First-principles data

Compound	Symmetry	Case	Method	Remark	EA [eV]	measured
titanium(IV) oxide-B	-	(110) surface plane, 3.6 Å slab	PBEsol	-	4.31	TiO2 (phase not stated): electron affinity = 4.8 eV (single crystal, (110) face, derived from measured work function minus bulk Fermi level depth, UPS and conductivity)
beta-trisilicon tetranitride	-	(0001) surface plane, 5.9 Å slab	PBE+D3(BJ)	-	3.84	Si3N4 (amorphous): electron affinity = 2.1 eV
In3NAsSb	P3m1	(11-20) surface, 4.2 Å film	PBEsol	-	3.93	-
tetragonal SiS2	I-42d	(110) surface, 6.0 Å film	HSE06@PBE	-	4.16	-
yttrium scandium indium nitride (Y3Sc2InN6)	-	thin (010)-oriented layer, t_film ≈ 7 Å, surface ∥ parent {110}_tet, La replacing the outermost Y	AM05	-	1.23	-
SC16 aluminium arsenide	-	(001) surface plane, 7.0 Å slab	LDA	-	4.12	AlAs (F-43m): electron affinity = 3.5 eV (300 K)
scheelite-type BaWO4	I41/a	(001) surface, 6.5 Å film	HSE06@PBE	-	1.68	-
AlB2N3	I-4m2	(100) surface, 5.4 Å film	PBEsol	-	3.69	-
zirconium tin sulfide (ZrSn2S6)	-	neutral vacancy on the Sn sublattice in a sheet, 27-atom supercell	PBEsol	doubtful	5.30	-
thortveitite (scandium pyrosilicate)	C2/m	(110) surface plane, 10.2 Å slab	PBE	-	3.16	-
Cd2ZnTe3	Imm2	(010) surface, 20.2 Å film	RPBE	-	3.97	-
WSSe	P-3m1	isolated sheet, 2-layer	LDA+SOC	-	4.58	-
TlI	Cmcm	sheet, 1 layer	LDA	-	2.53	TlI (Cmcm): electron affinity = 3 eV
SnO2	P3221	(0001) surface, 8.5 Å film	PBEsol	-	5.80	SnO2 (P42/mnm): electron affinity = 4.8 eV
LiO4I	I41/a	isolated sheet, 3-layer	PBE0@PBE	-	5.60	-
HgCd2S2Se	P3m1	(11-20) surface plane, 8.4 Å slab	HSE06+D3(BJ)	-	4.18	-
Cs2S3 (dicesium trisulfide)	Cmc21	(100) surface plane, 11.4 Å slab	LDA	-	3.00	-
gallium aluminum nitride (GaAl5N6)	P31m	(10-10) surface plane, 14.1 Å slab	WC	-	2.83	-
ScAlCTe	R3m	(11-20) surface plane, 7.6 Å slab	PBE	-	3.48	-
MgZnO2	P4/mmm	(110) surface, 17.0 Å film	r2SCAN	-	2.64	-
barium hafnium oxide (Ba2HfO4)	I4/mmm	(001) surface plane, 6.8 Å slab	HSE06@PBE	-	0.94	-
Ga3As2P	I-4m2	(100) surface plane, 4.0 Å slab	r2SCAN	-	3.59	-
corundum-type diindium trisulfide	-	(0001) surface plane, 8.7 Å slab	PW91	-	5.05	-
HfSSe	C2/m	isolated sheet, 3-layer	r2SCAN	-	5.20	-
Bi2Te2Se	R-3m	isolated sheet, 3-layer	HSE06@PBE	-	4.52	-
InAlAsSb	R3m	(11-20) surface plane, 6.6 Å slab	PBEsol	-	4.61	-
α-cristobalite silicon(IV) oxide	P41212	(001) surface plane, 5.3 Å slab	TPSS	-	4.29	SiO2 (phase not stated): electron affinity = 0.9 eV
tungsten molybdenum selenide (WMoSe4)	Pmma	isolated sheet, 3-layer	PBE+D3(BJ)	-	3.96	-
In4AlAs2Sb3	R3m	(11-20) surface plane, 6.8 Å slab	PBE	-	4.42	-
wurtzite CdS	P63mc	(11-20) surface, 8.4 Å film	PBE0@PBE	-	3.75	CdS (P63mc): electron affinity = 4.5 eV (approximate value)
beta-zirconium chloronitride	-	isolated sheet, layer number N = 1	PBE+D2	-	4.76	-
GaAlSe3	Cc	(010) surface, 10.3 Å film	HSE06@PBE	-	3.98	-